PET-OMat-S (machine-learned potential) gives C1 N4 Ta3 W2 (P3m1, #156) (using the Ta3Zr2CN4 cell parameters) a Hill-averaged shear modulus G_H of 159.9 GPa, a Young's modulus (Voigt–Reuss–Hill average) of 397.9 GPa, a stiffness matrix element C11 of 480.1 GPa, a stiffness matrix element C12 of 129.4 GPa, a stiffness matrix element C13 of 136.4 GPa and a stiffness matrix element C33 of 579.1 GPa. PET-OMAD-S (machine-learned potential) predicts that Ge1 Si1 (I-4, #82) (using the SiSn cell parameters) has a Hill-averaged shear modulus G_H of 35.63 GPa, a Young's modulus (Voigt–Reuss–Hill average) of 70.62 GPa, a stiffness matrix element C11 of 67.28 GPa, a stiffness matrix element C12 of -0.23 GPa, a stiffness matrix element C13 of 2.18 GPa and a stiffness matrix element C33 of 65.28 GPa.